Formula, System, Functional, Remark, Result
gas-phase reaction MoO2F2 + NH3 → MoO2F(NH2) + HF, -, CCSD(T)//PBE0-D3(BJ), not checked against measurements; the barrier from the reactants' complex may be much higher, one-step barrier height in enthalpy at 298 K with respect to the free reactants 34.1 kJ mol⁻¹
gas-phase reaction InMe2(OiPr) + H2O → InMe2(OH) + iPrOH, -, CCSD(T)//PBE0-D3(BJ), not checked against measurements; the saddle lies below the separated products; the reactants first form a complex; the barrier from the reactants' complex may be much higher, one-step barrier height in enthalpy at 298 K with respect to the free reactants -55.1 kJ mol⁻¹
gas-phase silylation Ru(EtCp)(dmpd) + SiH4 → Ru(EtCp)(SiH3) + Hdmpd, "Hdmpd: 2,4-dimethyl-1,3-pentadiene, dmpd: 2,4-dimethylpentadienyl", PBE0-D3(BJ)//ωB97X-D3(BJ), not checked against measurements; the saddle lies below the separated products, ΔH‡(298 K) relative to separated reactants on the singlet surface 17.9 kJ mol⁻¹
gas-phase oxidative addition Ru(C2H5)Cp(CO) + CH3CH2I → Ru(C2H5)2CpI(CO), -, ωB97M-V//ωB97X-D3(BJ), this method missed its lab check on activation energies; backside and radical paths weren't searched, ΔH‡(298 K) relative to separated reactants on the singlet surface 106.5 kJ mol⁻¹
gas-phase reaction Hf(CH3O)(MeCp)2(CH3) + Si(NH2)4 → Hf(CH3O)(MeCp)2(NH2) + Si(CH3)(NH2)3, second reactant: a molecular model of an amino group; surface modeled: silicon nitride, ωB97M-V//ωB97X-D3(BJ), "not checked against measurements; another of the model's groups binds in the highest saddle, which may lie too low; part of the path wasn't followed, so the barrier may be higher", ΔH‡(298 K) relative to separated reactants on the singlet surface 96.7 kJ mol⁻¹
the gas-phase reaction AlMe2Cl + H2O → AlMeCl(OH) + CH4, -, CCSD(T)//PBE0-D3(BJ), not checked against measurements; the reactants first form a complex; the barrier from the reactants' complex may be much higher, one-step barrier height in enthalpy at 298 K with respect to the free reactants -8.9 kJ mol⁻¹
gas-phase reaction Hf(CH3)2Cp2 + SiH(OSiH3)3 → Hf(Si(OSiH3)3)(CH3)2Cp + CpH, second reactant: a molecular model of a hydride; surface modeled: silica, PW6B95-D3(BJ)//ωB97X-D3(BJ), not checked against measurements; the saddle lies below the separated products, ΔH‡(298 K) relative to separated reactants on the singlet surface 206.5 kJ mol⁻¹
the gas-phase abstraction Ti(CH3)Cl3 + H → Ti(CH3)Cl2 + HCl, -, PBE0-D3(BJ)//ωB97X-D3(BJ), the same calculation in ωB97M-V missed its lab check on activation energies; a far lower saddle may exist, ΔH‡(298 K) relative to separated reactants on the doublet surface 2.8 kJ mol⁻¹
gas-phase reaction SnH3Cl → SnH2 + HCl, -, PBE0-D3(BJ), not checked against measurements, "ΔH‡_298K for a single step 187.7 kJ mol⁻¹; S_TS − S_reactants at 298 K and 1 bar, single step 14 J/(mol K)"
gas-phase reaction Co(acac)3 + H2O → Co(OH)(acac)2 + Hacac, acac: acetylacetonato, ωB97M-V, not checked against measurements; the saddle lies below the separated products; the products need a change of spin; the barrier from the reactants' complex may be much higher, "one-step barrier height in enthalpy at 298 K with respect to the free reactants 107.1 kJ mol⁻¹; one-step Gibbs activation energy at 298 K and 1 bar with respect to the free reactants 152 kJ mol⁻¹; one-step Gibbs activation energy at 500 K and 1 bar with respect to the free reactants 181 kJ mol⁻¹; one-step Gibbs activation energy at 700 K and 1 bar with respect to the free reactants 210 kJ mol⁻¹; ΔS^‡ of the elementary step at 298 K and 1 bar, vs. separated reactants -149 J/(mol K)"
gas-phase reaction TaHI4 → TaI3 + HI, -, PBE0-D3(BJ)//ωB97M-V, not checked against measurements; the saddle lies below the separated products; the products need a change of spin, ΔH‡_298K for a single step 219.7 kJ mol⁻¹
the gas-phase reaction PH2(iBu) → PH + isobutane, -, r2SCAN-D4//PBE0-D3(BJ), not checked against measurements; the program warned about an electronic state; the products need a change of spin, ΔH‡_298K for a single step 251.1 kJ mol⁻¹